Computed values

low-density amorphous InGaZnO4 (5.24 g/cm³), O atom (neighbours Ga at 1.83 Å (which has 4 O), Ga at 1.89 Å (4 O), Zn at 1.94 Å (4 O)), defect-free, quenched sample 4, 1 eV broadening, energy scale calibrated to ZnO's measured peak / r²SCAN with a full core hole (remark: such values missed their lab check; a learned potential made the glass) / oxygen K-edge XAS onset (0.25 Mb cross-section threshold) 532.84 eV / centroid energy of the O K-edge absorption spectrum between 528 and 548 eV 538.76 eV / O K-edge absorption peak energy (single peak) 536.7 eV